{"compound": "AlB2P2As", "system": "(100) slab, ~9 Å thick, indexed on the ordered crystal's axes, outermost As replaced by N", "method": "r2SCAN", "theoretical band gap [eV]": 0.0}
{"compound": "NaCuZrS3", "space_group": "Cmcm", "system": "Ag on the Cu site, substitution level 1/6", "method": "HSE06", "lattice constant a [Å]": 3.720, "lattice constant b [Å]": 13.10, "lattice constant c [Å]": 9.829, "mean distance from the doped site to its 4 nearest neighbours [Å]": 2.465, "change in volume per atom [%]": 1.241}
{"compound": "Cs2TaCl6", "space_group": "P-3m1", "method": "r2SCAN", "density of states within about 0.4 eV of the Fermi level [states/eV per atom]": 0.810, "shear modulus (Hill average) [GPa]": 8.01, "Young's modulus (Hill average) [GPa]": 20.48, "elastic constant C11 [GPa]": 32.43, "elastic constant C12 [GPa]": 11.72, "elastic constant C13 [GPa]": 7.16}
{"compound": "Ni13Au3", "space_group": "Amm2", "method": "PBEsol", "lattice constant a [Å]": 7.108, "lattice constant b [Å]": 7.212, "lattice constant c [Å]": 7.307}
{"compound": "InAsO4", "space_group": "Cmcm", "system": "Sn substituting for In, 1 in 8", "method": "r2SCAN", "lattice constant a [Å]": 5.612, "lattice constant b [Å]": 8.224, "lattice constant c [Å]": 6.862, "mean distance from the doped site to its 6 nearest neighbours [Å]": 2.115, "change in volume per atom [%]": 0.746}
{"compound": "GaAlPAs", "space_group": "P3m1", "method": "PET-OMat-S (machine-learned potential)", "energy of formation [eV/atom]": -0.5}
{"compound": "In2O3(001) surface", "space_group": "C2/m", "system": "film thickness 13.2 Å", "method": "LDA", "ionization energy [eV]": 6.7, "expt.": "In2O3 (Ia-3): ionisation energy 8.15 eV"}
{"compound": "Rb2LaBiSe4", "space_group": "P2/m", "system": "Ge on the Bi site, substitution level 1/4", "method": "r²SCAN+D3(BJ)-ATM", "remark": "doubtful: it includes the strain energy of another functional's geometry", "substitution energy [eV]": 1.8}
{"compound": "V3Cr5", "space_group": "Im-3m", "method": "r2SCAN", "lattice constant a [Å]": 5.756}
{"compound": "ZrPd6Au2(100) surface", "space_group": "C2/m", "system": "film thickness 4.2 Å", "method": "r2SCAN", "mean distance to the nearest neighbour [Å]": 2.715, "distance between the film's outermost nuclei [Å]": 2.954, "shortest distance between two atoms [Å]": 2.559}
{"compound": "Nb6CN5", "space_group": "P-6m2", "method": "r²SCAN+rVV10", "density of states within about 0.4 eV of the Fermi level [states/eV per atom]": 0.283}
{"compound": "NaAlSi", "space_group": "P4/nmm", "system": "Zn on the Si site, substitution level 1/8", "method": "PBEsol", "substitution energy [eV]": 0.8}
{"compound": "Co5NiSe8", "space_group": "I-4m2", "system": "neutral Co vacancy (4-fold site), calculated in a cell of 28 atoms", "method": "PBEsol", "density of states within about 0.4 eV of the Fermi level [states/eV per atom]": 0.596}
{"compound": "InGaTe2", "space_group": "P3m1", "system": "nanosheet, 1-layer slab", "method": "HSE06+D3", "remark": "doubtful", "ionization energy [eV]": 5.8}
{"compound": "HfZr2TiS8", "space_group": "Pm", "method": "r²SCAN+D3(BJ)", "remark": "doubtful", "mean electron mass [m_e]": 0.79}
{"compound": "SrZnGa2(001) surface", "space_group": "Cmcm", "system": "film thickness 6.7 Å", "method": "optPBE-vdW", "work function [eV]": 2.8}
{"compound": "NaCl-type NaH(001) surface", "system": "film thickness 11.9 Å", "method": "PBEsol", "electron affinity [eV]": 0.9}
{"compound": "In2Ga2P3As(010) surface", "space_group": "Cm", "system": "film thickness 6.0 Å", "method": "HSE06", "theoretical smallest direct gap [eV]": 1.761}
{"compound": "Nb4WCr3N4", "space_group": "Amm2", "system": "neutral N vacancy (site 3 of 3), supercell size: 24 atoms, reference: pure elements", "method": "r2SCAN", "defect formation energy [eV]": 3.0}
{"compound": "Ga4AlP3As2", "space_group": "R3m", "method": "HSE06", "theoretical band gap [eV]": 2.0}
{"compound": "Ge6SnSe8", "space_group": "R-3", "system": "nanosheet, 1-layer slab", "method": "r²SCAN+rVV10", "mean distance to the nearest neighbour [Å]": 2.529, "height between the outermost atoms [Å]": 2.956, "lattice constant a [Å]": 9.160}
{"compound": "VIrO5", "space_group": "C2/c", "system": "neutral Ir vacancy, calculated in a cell of 28 atoms", "method": "r2SCAN", "density of states within about 0.4 eV of the Fermi level [states/eV per atom]": 0.312, "spin polarisation near the Fermi level [%]": -18.36, "largest spin moment on one atom [μB]": 0.756}
{"compound": "MoVSeTe3", "space_group": "C2/m", "method": "rev-vdW-DF2", "density of states within about 0.4 eV of the Fermi level [states/eV per atom]": 0.645}
{"compound": "Rh2AgGa2", "space_group": "P4/mbm", "system": "neutral Rh-on-Ag antisite defect, supercell size: 30 atoms, reference: pure elements", "method": "r2SCAN", "defect formation energy [eV]": 0.2}
{"compound": "Y2Ni4ZnAs3", "space_group": "P-4m2", "system": "neutral Ni self-interstitial, calculated in a cell of 30 atoms", "method": "LDA", "density of states within about 0.4 eV of the Fermi level [states/eV per atom]": 0.531}
{"compound": "TiTaRuCo", "space_group": "Pmmm", "method": "TM", "density of states within about 0.4 eV of the Fermi level [states/eV per atom]": 0.583, "spin polarisation near the Fermi level [%]": 41.44, "largest spin moment on one atom [μB]": 1.433}
{"compound": "TaPt9Cu2", "space_group": "P4/mmm", "system": "Mo on the Ta site, substitution level 1/4", "method": "rev-vdW-DF2", "density of states within about 0.4 eV of the Fermi level [states/eV per atom]": 0.900}
{"compound": "In3Al2N3P2(010) surface", "space_group": "Cm", "system": "film thickness 3.6 Å", "method": "PET-MAD-S 1.6 (machine-learned potential)", "surface energy [J/m2]": 0.7}
{"compound": "RbCo3O6", "system": "(010) slab, ~13 Å thick, indexed on the ordered crystal's axes, outermost Co replaced by Rh", "method": "N12", "largest spin moment on one atom [μB]": 0.522}
{"compound": "LaY2ScO6(010) surface", "space_group": "Cm", "system": "film thickness 3.7 Å", "method": "vdW-DF-C09", "electron affinity [eV]": 1.3}
{"compound": "CaGeSeO6", "space_group": "P312", "method": "PBEsol", "remark": "doubtful", "hole mass (harmonic mean over directions) [m_e]": 5.513}
{"compound": "CsScS2", "space_group": "R-3m", "system": "Mg on the Sc site, substitution level 1/7", "method": "r2SCAN", "lattice constant a [Å]": 3.881, "lattice constant c [Å]": 23.88, "mean distance from the doped site to its 6 nearest neighbours [Å]": 2.672, "change in volume per atom [%]": 0.041}